Calculated properties

Compound & Symmetry & Method & Strongest infrared line [cm-1] & Strongest infrared line's intensity [km/mol] & Total infrared intensity [km/mol] & Highest polar longitudinal frequency [cm-1] \\
\hline
monoclinic Sr4NaSb3O12 & P2_1/c & r2SCAN & 241 & 803 & 13571 & 791 \\